DFT results

## BaTa2O6(11-20) surface (#162), t_film = 10.7 Å
hybrid DFT (HSE06) results
calculated band gap: 5.68 eV
experiment: bulk BaTa2O6 (orthorhombic): band gap = 4.1 eV

## MoSi2-type Au2Al (I4/mmm), (100) surface, 8.3 Å film
HISS results
density of states within about 0.2 eV of the Fermi level: 0.251 states/eV per atom

## Sr2PtPd3Ga4 (P-4m2)
r²SCAN+SOC results
density of states within about 0.4 eV of the Fermi level: 0.482 states/eV per atom

## Ba2Se3 (#109), Cl-on-Se substitution (5-fold site), 1 out of 18
MACE-MPA-0 (machine-learned potential) results
substitution energy: -1.84 eV

## PtNiCu2 (#139), Fe-on-Ni substitution, 1 out of 8
BEEF-vdW results
density of states within about 0.4 eV of the Fermi level: 1.146 states/eV per atom
spin polarisation near the Fermi level: -13.93 %
net spin moment of the cell: 4.736 μB
largest spin moment on one atom: 3.050 μB

## MgHf5Ir6 (#12), Pt-on-Ir substitution (next to 6 Hf, 4 Ir and 2 Mg), 1 out of 12
hybrid DFT (HSE06) results
density of states within about 0.4 eV of the Fermi level: 0.401 states/eV per atom

## In4Sb2Te9 (#12)
rev-vdW-DF2 results
density of states within about 0.4 eV of the Fermi level: 0.368 states/eV per atom
energy of mixing from Sb2Te3 and In2Te3 in the P-3m1 structure: -15.49 meV/atom

## MgZn2SeTe2 (#156), neutral Zn self-interstitial, 24-atom simulation cell
DFT (r2SCAN) results
calculated widest gap near the Fermi level: 0.354 eV
calculated gap between filled and empty levels: 0.354 eV

## YSc4AlN6 (#6), neutral Al-on-Sc antisite defect (site 2 of 4), 24-atom simulation cell
hybrid DFT (HSE06) results
calculated widest gap near the Fermi level: 1.442 eV
calculated gap between filled and empty levels: 1.442 eV

## YAlCO (R-3m), (11-20) surface, 3.4 Å film
HSEsol results
electron affinity: 1.89 eV

## FeNi7 (#123), neutral Fe-site vacancy, supercell of 32 atoms, under iron-rich conditions
SevenNet-l3i5 (machine-learned potential) results
formation energy: 1.58 eV

## CsTl4I5 (Immm), (100) surface, 9.9 Å film
DFT (LDA) results
remark: doubtful: it includes the strain energy of another functional's geometry
surface energy: 0.22 J/m2

## Ba2CuNi3P8 (#115)
PET-OMat-S (machine-learned potential) results
transverse speed of sound in a polycrystal: 2.755 km/s
elastic Debye temperature: 349.5 K

## Sc2NiAg(110) surface (#123), t_film = 4.5 Å
r²SCAN+rVV10 results
surface energy: 1.38 J/m2

## Nb3V3Mo6Si4 (P1)
r²SCAN+D3(BJ) results
density of states within about 0.4 eV of the Fermi level: 0.443 states/eV per atom
energy of mixing from V3Mo3Si2 and Nb3Mo3Si2 in the R32 structure: 25.60 meV/atom

## CaIrO4 (#14), Ru-on-Ir substitution, 1 out of 4
r²SCAN+D3(BJ)-ATM results
density of states within about 0.4 eV of the Fermi level: 0.458 states/eV per atom
spin polarisation near the Fermi level: 45.42 %
net spin moment of the cell: 4.995 μB
largest spin moment on one atom: 1.012 μB